{"formula": "FeCa₂O₃Cl", "sg": "P4/nmm", "xc": "r2SCAN+U", "net magnetization [μ_B/atom]": 0.0}